Cu2F3 [Imm2] was studied in r²SCAN+U, where its interband ε2 (0.5 eV) equals 0.28, its interband ε2 (0.75 eV) equals 0.00, its interband ε2 (1 eV) equals 0.00, its interband ε2 (1.25 eV) equals 0.01, its interband ε2 (1.5 eV) equals 0.04 and its interband ε2 (2 eV) equals 1.1. Sr2Pd3InAs4 [P-4m2] was studied in DFT (r2SCAN), where its interband ε2 (0.5 eV) equals 58, its interband ε2 (0.75 eV) equals 29, its interband ε2 (1 eV) equals 23, its interband ε2 (1.25 eV) equals 18, its interband ε2 (1.5 eV) equals 13 and its interband ε2 (2 eV) equals 10. Within DFT (r2SCAN), MnCo2NiN [P4/mmm] is found to have an interband ε2 (0.5 eV) of 41, an interband ε2 (0.75 eV) of 41, an interband ε2 (1 eV) of 30, an interband ε2 (1.25 eV) of 23, an interband ε2 (1.5 eV) of 18 and an interband ε2 (2 eV) of 22. Ag2TaSe4 [P-42m] was studied in r²SCAN+rVV10, where its interband ε2 (3 eV) equals 6.0 and its interband ε2 (5 eV) equals 5.8. Within DFT (r2SCAN), La7Rh3 [P63mc] is found to have an interband ε2 (3 eV) of 12 and an interband ε2 (5 eV) of 7.1. Y2Mg3Cu [R-3m] was studied in DFT (r2SCAN), where its interband ε2 (3 eV) equals 10 and its interband ε2 (5 eV) equals 4.8. Within r²SCAN+rVV10, SrGa2Sb2 [R-3m] is found to have an interband ε2 (0.5 eV) of 1.2, an interband ε2 (0.75 eV) of 1.7, an interband ε2 (1 eV) of 2.2, an interband ε2 (1.25 eV) of 3.0, an interband ε2 (1.5 eV) of 5.1 and an interband ε2 (2 eV) of 11. Within DFT (r2SCAN), Ca2NiPt4Sn3 [P-4m2] is found to have an interband ε2 (3 eV) of 7.6 and an interband ε2 (5 eV) of 7.4.